Calculated properties

We ran r²SCAN+rVV10 with HSE06 band edges on a vertical SnSe$_2$/CdI$_2$ heterostructure of monolayers (remark: this method failed a lab check: barrier for holes) and found that its valence-band edge of CdI$_2$ above that of SnSe$_2$ is -0.178 eV. We ran r²SCAN with HSE06 band edges on Hf$_2$Si/O-terminated diamond(001) (remark: this method failed its lab check) and found that its Schottky barrier Φ$_n$ is 2.98 eV and its Schottky barrier Φ$_p$ is 2.32 eV.